1. bare wurtzite ZnO(10-10), surface Zn atom (bonded to 3 O, and to O of the adsorbate; level with the adsorbate-free surface's top heavy atom) beside reacted acetic acid (split into C2H3O2 (on Zn) and H (on O)), coverage 0.75 per nm²: PBEsol ΔSCF on r²SCAN+rVV10 geometries (remark: its calibration, in a metal, may not carry over; other products may be lower) Zn 2p3/2 BE (vs. E_vac of the adsorbate-free surface, one-point calibration to experiment) 1026.61 eV